| Crystal | Symmetry | Case | Theory | Remark | Result |
|---|---|---|---|---|---|
| W | Pm3̄n | one bromine atom captured by a single vacancy, lowest-energy W site, thermal-equilibrium vacancies, p(HBr) = p(H₂) = 1 bar, no compound formed | RPBE on rescaled r2SCAN geometries | not checked against measurements | log₁₀ solubility of Br (Br/host atomic ratio) at 100 °C -81.2; log₁₀ solubility of Br (Br/host atomic ratio) at 400 °C -47.1; log₁₀ solubility of Br (Br/host atomic ratio) at 800 °C -31.2 |
| α-cristobalite SiO₂(101) with a single-silanol surface concentration of 4.9 × 10¹⁴ cm⁻² | - | reaction O-W(NtBu)2(NMe2)* + NH2 → O-W(NtBu)2(NMeCH2)* + NH3 (hydrogen abstraction by a radical; following O-H* + W(NtBu)2(NMe2)2 → O-W(NtBu)2(NMe2)* + HNMe2; the grafted W is bonded to one O of the surface), periodic cell with a 1.63 nm² cross section | transition-state theory on HSE06-D3(BJ)//r2SCAN+rVV10 | not checked against measurements; depends by tenths of an eV on whether the radical is hydrogen-bonded; depends on whether the radical takes a hydrogen bond | log10 of the barrier-crossing rate in s⁻¹ per vacant site from the gas phase at 100 °C and 1 Torr 3.3; log10 of the barrier-crossing rate in s⁻¹ per vacant site from the gas phase at 200 °C and 1 Torr 3.3; log10 of the barrier-crossing rate in s⁻¹ per vacant site from the gas phase at 300 °C and 1 Torr 3.4; log10 of the barrier-crossing rate in s⁻¹ per vacant site from the gas phase at 400 °C and 1 Torr 3.5; lg(k/s⁻¹) for passage over the barrier from the adsorbed state at 100 °C 10.2; lg(k/s⁻¹) for passage over the barrier from the adsorbed state at 200 °C 10.6 |
| InAlP₂(P-4m2):Te_P 3.12%, 6.8×10²⁰ cm⁻³ | - | neutral dopants arranged periodically in an ordered alloy, fixed undoped r2SCAN cell, without spin-orbit interaction | LAK on r2SCAN geometries | not checked against measurements; the sampled k-points may miss some valleys | electron Fermi energy referenced to the conduction band edge 0.248 eV |
| ZrSiO₄ | I4₁/amd | H-F pair (Hᵢ–F_O), charge 0, C1 symmetry, local vibrational mode: the 3rd highest of 4, in a phonon gap | PBEsol at r2SCAN's lattice | its lab check passed, but had no case like this | harmonic wavenumber ν̃ 802 cm^-1 |
| α-AlF₃(112̄0) | - | reaction Al* + 3 F* + 3 Ga(NMe2)3(g) → Al vacancy + Al(NMe2)3(g) + 3 GaF(NMe2)2(g) at a top Al atom (originally bonded to 5 F), lateral cell area of 1.39 nm² | RPBE//r2SCAN+rVV10 | r2SCAN+rVV10 missed its lab check on which materials etch | total reaction energy per atom removed 2.89 eV |
| gas-phase abstraction Ti(N(CH3)2)2Cl2 + O → Ti(CH3NCH2)(N(CH3)2)Cl2 + OH | - | - | ωB97M-V//ωB97X-D3(BJ) | this method missed its lab check on transition metals' reaction enthalpies | ΔH of reaction at 298 K -123.7 kJ mol⁻¹; Gibbs free energy change for the reaction at 100 °C and 1 bar -135.0 kJ mol⁻¹; Gibbs free energy change for the reaction at 200 °C and 1 bar -137.7 kJ mol⁻¹; Gibbs free energy change for the reaction at 300 °C and 1 bar -140.2 kJ mol⁻¹; Gibbs free energy change for the reaction at 400 °C and 1 bar -142.7 kJ mol⁻¹ |
| Cl adsorbed on clean ZrN(100), coverage 4.8 nm⁻² | - | removal of one surface atom as ZrCl(g), lateral cell area of 0.84 nm² | r2SCAN+rVV10 | not checked against measurements; an upper bound | energy of removal at the most favourable site found, using surface ligands where any are needed 8.25 eV |
| the gas-phase dissociative ionization e⁻ + P(NH2)(NHtBu)2 → P(NH2)(NHtBu)⁺ + NHtBu + 2 e⁻ | - | - | ωB97M-V//ωB97X-D3(BJ) | not checked against measurements | thermodynamic threshold (T = 0 K) 8.73 eV |
| S_O near the interface of monolayer WS₂ capped with amorphous HfO₂ | - | layer: amorphous HfO₂, distance from interface 1: 3.0 Å, bonded atoms: 3 Hf | HSE06+D3(BJ) | one site in one model; this method missed its lab check | Fermi contact coupling of 33S at the atom carrying the most spin, charge state +1 71.8 MHz |
| gas-phase reaction SiH₂Br₂ + H₂ → SiH₃Br + HBr | - | - | transition-state theory with Eckart tunneling on CCSD(T)//ωB97X-D3(BJ) | the same calculation in ωB97M-V missed its lab check on rates; its basis overbinds saddles with such heavy atoms, so the barrier is probably too low | log10(k_∞/cm³ molecule⁻¹ s⁻¹) at 100 °C -42.3; log10(k_∞/cm³ molecule⁻¹ s⁻¹) at 200 °C -35.9; log10(k_∞/cm³ molecule⁻¹ s⁻¹) at 300 °C -31.6; log10(k_∞/cm³ molecule⁻¹ s⁻¹) at 400 °C -28.6 |
| Si₂N₂O | Cmc2₁ | vanadium-on-Si substitution, spin-polarized, total moment 2 μB at charge state -1 and 3 μB at charge state -2 | DD-r2SCAN | - | mass-weighted structural difference ΔQ = (Σ m_i ΔR_i²)^½ between charge states -1 and -2 2.24 amu^½ Å; maximum ionic displacement between the -1 and -2 charge states 0.35 angstrom |
| rhombohedral BaTiO3 | R3m | Au on Ba's site, with the pure elements as reservoirs | rev-vdW-DF2 with HSE06 band edges | not checked against measurements | defect formation energy with E_F halfway between the VBM and CBM 8.53 eV; preferred defect charge q with the electron chemical potential at mid-gap -1 e |